Simulation summary

crystal, symmetry, system, functional, remark, result
otherwise bare Si(001)-2×1 with one Ge atom in the nearest like top site that isn't bonded to the site, -, "reaction SiH2* → SiH* + H* (decomposition of an adsorbed fragment; the group's H moves to a surface Si atom that is bonded to its site) bridging neighbouring atoms of two dimers in one row (Si and Si), 2.36 nm² simulation cell", r2SCAN+rVV10, not checked against measurements; the reference surface relaxed to a lower form, "reaction energy 0.13 eV; reaction energy (to the product, at the best site found) -0.39 eV"
CF3(a) → CF2(a) + F(a) on the Cu(111) facet, -, -, r2SCAN+rVV10//rev-vdW-DF2, not checked against measurements, reaction energy (each species adsorbed separately) 0.04 eV
gaseous CHI, -, name: iodomethylene, ωB97M-V//ωB97X-D3(BJ), a ground state's spin is unsure, electronic energy of the triplet relative to the singlet 0.13 eV
Ir(CO)2* → Ir(CO)* + CO* over the Si-terminated (011) facet of IrSi (b < a < c), -, -, harmonic transition-state theory on RPBE//rev-vdW-DF2, "the barrier may be too low, as DFT didn't follow the whole path", "log10 of the forward rate constant in s⁻¹ (200 °C) -0.5; log10 of the forward rate constant in s⁻¹ (300 °C) 1.7; log10 of the forward rate constant in s⁻¹ (400 °C) 3.2; log10 of the backward rate constant in s⁻¹ (300 °C, per site at unit coverages) 6.8"
"a single Rh adatom at an A step (with a square microfacet), with Ru in every second site of its edge, of Rh(111)", -, -, transition-state theory on RPBE with PBEsol's prefactor, the same calculation in r2SCAN+rVV10 missed its lab check on barriers; the slab's magnetism may be an artefact; the added element's arrangement is assumed, rate per path of hopping on the terrace (25 °C) 2.3e+08 s⁻¹; rate per path of hopping on the terrace (100 °C) 1.5e+09 s⁻¹; rate per path of hopping on the terrace (250 °C) 1.3e+10 s⁻¹; rate per path of hopping on the terrace (400 °C) 4.2e+10 s⁻¹
gas-phase reaction MoO2Br2 + Si(OH)2(OSiH3)2 → MoO(OSi(OH)(OSiH3)2)(OH)Br2, -, second reactant: a molecular model of a geminal silanol; surface modeled: silica, transition-state theory with Eckart tunneling on ωB97M-V//ωB97X-D3(BJ), not checked against measurements, "log10 of the rate constant in cm³ molecule⁻¹ s⁻¹ (100 °C, high-pressure limit) -25.9; log10 of the rate constant in cm³ molecule⁻¹ s⁻¹ (200 °C, high-pressure limit) -24.2; log10 of the rate constant in cm³ molecule⁻¹ s⁻¹ (300 °C, high-pressure limit) -23.0; log10 of the rate constant in cm³ molecule⁻¹ s⁻¹ (400 °C, high-pressure limit) -22.2"
beta-Si3N4, P63/m, "O–P defect pair (O_N–P_Si), charge -1, spin 1/2, on the N site with 3 Si at a mean 1.73 Å, about C1 symmetry, nucleus: Si with 4 N at 1.72 to 1.74 Å, 2.58 Å from the atom with the most spin", HSE06, this charge is never the stable one, net spin on the atom (in its Voronoi cell) 0.043 electrons; net s spin on the atom (in its PAW sphere) 0.001 electrons; net p spin on the atom (in its PAW sphere) 0.004 electrons; net d spin on the atom (in its PAW sphere) 0.012 electrons
cobalt substituted for nickel at the (110) twin boundary in MnP-structured NiSi, -, Γ = 1/0.68 atoms/nm², PBEsol, not checked against measurements; the fracture surfaces are metastable, Rice-Wang change in the work of separation per solute atom (negative if embrittling) (solute at its most stable site on either fracture surface) 0.09 eV
c-Si, -, "interstitial Y, ground-state configuration in each charge state", DD-r2SCAN, the spin is unsure, isotropic principal value of the elastic dipole (positive if it expands the crystal) (charge 0) 12.9 eV
wurtzite GaN, P63mc, "Tc on Ga's site, net spin 2 μB at charge +2 and 1 μB at charge +1", HSE06, such values missed their lab check, "relaxation energy (charge +2, from the geometry of charge +1) 0.54 eV; Huang Rhys factor (charge +2, from the geometry of charge +1) 11; effective phonon energy (charge +2, along the +2/+1 configuration coordinate) 42 meV; relaxation energy (charge +1, from the geometry of charge +2) 0.53 eV; Huang Rhys factor (charge +1, from the geometry of charge +2) 11; effective phonon energy (charge +1, along the +2/+1 configuration coordinate) 41 meV"
bare Ru(0001), -, "reaction Ru(tmm)(CO)3 → Ru(tmm)(CO)2* + CO* (Ru(tmm)(CO)3 = tricarbonyl(trimethylenemethane)ruthenium) at a full inhibitor layer of 1-hexyne (bound by BuCCH → C6H9* + ½ H2; 6.3 per nm²), 1.57 nm² cell", rev-vdW-DF2//r2SCAN+rVV10, "not checked against measurements; from a constrained structure, not a true saddle", "transition-state energy (relative to the separated reactants) 7.90 eV; activation barrier (from the adsorbed state) 8.21 eV; shift of the transition-state energy by the inhibitor (inhibited less uninhibited surface, each at its best site) 11.24 eV"
W(110) (clean surface), -, "C atom (in C5MoO5; bonded to O and Mo; one of 3 alike) of reacted Mo(CO)6 (split into C5MoO5 (on W) and CO (on W)), θ = 0.88 nm⁻²", RPBE ΔSCF on r2SCAN+rVV10 geometries, "its lab check passed, but had no case like this; other products may be lower", "core-level C 1s binding energy (from the Fermi level, calibrated to one measured line) 285.71 eV"